Computed values

compound & system & theory & remark & ground-state intrinsic atomic orbital charge q_IAO of O [e] \\
\hline
amorphous SiO2/amorphous InGaZnO4 heterostructure & O atom (bonded to 3 Si at 1.76 to 1.81 Å; 4.7 Å from the defect's centre; 5.7 Å into the amorphous SiO2 from the interface) at an O vacancy (charge +2; 3.0 Å into the amorphous SiO2 from the interface) in a stack & DFT-HSE06 & one small model of the interface; includes a wider rearrangement of the stack; atoms move off their sites & -0.84 \\
nitrided SiO2 on Si(110) & O atom (bonded to 2 Si at 1.62 to 1.66 Å with an angle of 135°; 0.2 Å into the amorphous SiO2 from the interface) in a stack & DFT-HSE06 & one small model of the interface & -0.91 \\
HfO2/SiO2 on Si(001) (model 2) & O atom (bonded to 1 Si at 1.63 Å and 2 Hf at 2.19 to 2.21 Å; 0.1 Å into the amorphous HfO2 from the SiO2/HfO2 interface nearest the channel's upper face) in a stack & DFT-HSE06 & one small model of the interface & -0.86 \\
Al2O3 on In0.5Ga0.5As(001) with cation termination & O atom (bonded to 2 Al at 1.73 to 1.83 Å with an angle of 131°; 4.6 Å from the defect's centre; 2.7 Å into the amorphous Al2O3 from the interface) at an As vacancy (charge +3; 1.9 Å into the In0.5Ga0.5As from the interface) in a stack & DFT-HSE06 & one small model of the interface; the alloy is an ordered stand-in; includes a wider rearrangement of the stack; a bond of the stack has broken & -0.92 \\
amorphous HfO2/amorphous SiO2 heterostructure & O atom (bonded to 2 Si at 1.70 to 1.74 Å and 1 Hf at 2.27 Å; 3.7 Å from the defect's centre; 0.1 Å into the amorphous HfO2 from the interface) at an O vacancy (charge +2; 3.1 Å into the amorphous SiO2 from the interface) in a stack & DFT-HSE06 & one small model of the interface; includes a wider rearrangement of the stack & -0.88 \\
orthorhombic HfO2(100) on amorphous Al2O3 & O atom (bonded to 2 Al at 1.83 to 1.98 Å and 2 Hf at 2.12 to 2.25 Å; at the interface) in a stack & DFT-HSE06 & one small model of the interface & -0.82 \\
1L MoS2 covered by amorphous HfO2 & O atom (bonded to 2 Hf at 1.92 to 1.97 Å with an angle of 136°; 6.6 Å into the amorphous HfO2 from the interface) in a stack & HSE06 on HSE06+D3(BJ) geometries & one small model of the interface & -0.72 \\